Calculated properties

## Ca1 I1 Te1 Tl1 (R3m, rhombohedral), two-dimensional structure, 1 monolayer
SCAN+rVV10 results
cleavage energy: 0.30 J/m2

## Au1 Cu1 Ga2 Sc2 (Pmc2<sub>1</sub>, orthorhombic)
PET-MAD-S 1.6 (machine-learned potential) results
volume: 17.3 Å³/atom

## Al1 Ga3 Sb4 (Amm2, orthorhombic), substitutional tellurium impurity at the antimony site (next to 4 Ga), 1 out of 16
SevenNet-0 (machine-learned potential) results
substitution energy: -0.33 eV

## Sr-hardystonite (distrontium zinc disilicate), substitutional boron impurity at the silicon site, 1 out of 8
r2SCAN results
net spin moment of the cell: 1 μB
largest spin moment on one atom: 0.487 μB

## Au2 In2 Sn1(010) slab (P2<sub>1</sub>/m, monoclinic), 9.4 Å slab
HSE06 results
remark: doubtful
density of states within about 0.2 eV of the Fermi level: 0.425 states/eV per atom

## In2AlN3 (I-4m2), (100) surface, 6.7 Å film
LDA results
calculated smallest direct gap: 0.716 eV

## La1 Ni1 S3 Sc1(010) slab (P2<sub>1</sub>/m, monoclinic), 3.7 Å slab
r2SCAN results
mean distance to the nearest neighbour: 2.367 Å
distance between the film's outermost nuclei: 3.045 Å
shortest distance between two atoms: 2.216 Å

## Pd1 Sr2 Zn5 (P2<sub>1</sub>/m, monoclinic), substitutional gallium impurity at the zinc site (3-fold site), 1 out of 20
optB88-vdW results
density of states within about 0.4 eV of the Fermi level: 0.480 states/eV per atom

## Ac1 Br2 I1(001) slab (Cmcm, orthorhombic), 9.5 Å slab
PBEsol results
ionization energy: 6.62 eV

## Ca2 I6 Pb1 (P-31m, trigonal), neutral hydrogen in an interstitial position, simulation box of 27 atoms
HSE06+SOC results
calculated gap between filled and empty levels: 1.956 eV
net spin moment of the cell: 0.985 μB
largest spin moment on one atom: 0.248 μB
largest orbital moment on one atom, in size: 0.006 μB

## LaYNi2O5 (Pm)
HSE06 results
formation energy: -2.54 eV/atom

## As2 B5 N3 (Cm, monoclinic), substitutional antimony impurity at the arsenic site (site 1 of 2), 1 out of 6
LDA results
calculated gap between filled and empty levels: 0.000 eV

## Al1 Ga1 Sb2 (Cm, monoclinic)
LDA results
hole mass (harmonic mean over directions): 0.085 m_e

## Br1 Ca4 Sb1 Te2 (Cccm, orthorhombic)
BLYP+D3(BJ) results
mean electron effective mass: 0.37 m_e

## Mo1 Nb1 Se4 (R3m, rhombohedral)
r²SCAN+D3(BJ) results
density of states within about 0.4 eV of the Fermi level: 0.391 states/eV per atom

## nickel dichloride (P6<sub>3</sub>mc, hexagonal), two-dimensional structure, 3 ML
rVV10 results
mean electron effective mass: 1.21 m_e